First-principles data

1. Pd8Sb2Se (C2/m, monoclinic): DFT (r2SCAN) density of states at the Fermi level 0.37 per eV per atom